Computed values

Task: estimate the r2SCAN+rVV10 result for a surface O atom (bonded to 4 Ga; 3.3 Å below the surface's top heavy atom; one of 4 alike) of hydroxyl-covered β-Ga2O3(010) slab with 5.8 terminal and 5.8 bridging OH per nm² of surface.
Answer: shortest bond length O-Ga 1.84 Å and longest bond length O-Ga 2.11 Å